DFT results

- Cd$_7$S$_3$Se$_2$Te$_2$ in Imm2, -1% (010) biaxial strain: SevenNet-l3i5 (machine-learned potential) V/N 29.5 Å3/atom